Calculated properties

triclinic K4 Mn1 O4 (space group P1̄, No. 2) was studied in r2SCAN+U, where its atomic volume equals 18 Å3/atom.
Within r2SCAN+rVV10, tetragonal F6 Mg2 Mn1 (space group P4₂/mnm, No. 136) is found to have an atomic volume of 11 Å3/atom.
Within scattering in proportion to the density of states in r2SCAN with spin-orbit coupling, CaAl2Si2-type BaCd₂As₂ (temperature: 300, doping: 20) is found to have a Seebeck coefficient at room temperature and an electron concentration of 10²⁰ cm⁻³ with a scattering rate proportional to the density of states of -26 uV/K and a Seebeck coefficient at room temperature and a hole concentration of 10²⁰ cm⁻³ (scattering rate proportional to the DOS) of 44 uV/K.
the (101̄1) rhombohedral Al2 C1 N2 Ti5 surface (space group R3̄m, No. 166) was studied in DFT (r2SCAN), where its E_surf equals 2.1 J m⁻².